Q: What does HSE03 give for Sc2Ni2Ge (space group Immm)?
A: The DOS within ~0.2 eV of EF is 0.499 states/eV per atom.